Computed values

Se diffusion along the Σ5 (210)[001] symmetric tilt grain boundary in fcc Ag | RPBE (remark: the same calculation in r2SCAN missed its lab check; may depend on the cell's width) | segregation energy from the Ag lattice interior, most stable bulk site as reference (negative = stable segregation) -0.39 eV